Calculations on the (01-12) surface of rhombohedral CoZrF6 (R-3) (ending in half a plane of F over 2 F and CoZr) with r2SCAN+U yield a surface relaxation Δz of the outer F atoms (relative to the slab center, outward positive) of 0.01 angstrom.